Simulation summary

Q: What does r2SCAN+rVV10 give for a regular Si-N bond near the interface of nitrided SiO2 on the polar faces of 4H-SiC (0.3 Å into the amorphous SiO2 from interface 1, the Si face, (0001), of 4H-SiC against nitrided SiO2, total charge 0, reaction: Si-N + HF → Si-F + H-N) (remark: one path at one site in one model; an end point may not be fully relaxed; not checked against measurements)?
A: The final-state energy relative to the isolated neutral site and gas-phase HF is 0.70 eV.